CaMg5Pt2 (Immm) by DFT-r2SCAN => d_NN(Mg–Pt) 2.59 Å, d_NN(Ca–Pt) 3.19 Å
Na2EuP4O12 (P4/nbm) by DFT-r2SCAN => V_zz at the Na nucleus 1.72 ×10²¹ V/m², asymmetry parameter of the electric field gradient at Na 0.80, Na NQCC (absolute value) 4.33 MHz, highest ν_NQR(Na) 2.38 MHz, V_zz at the Eu nucleus 4.21 ×10²¹ V/m², asymmetry parameter of the electric field gradient at Eu 0.00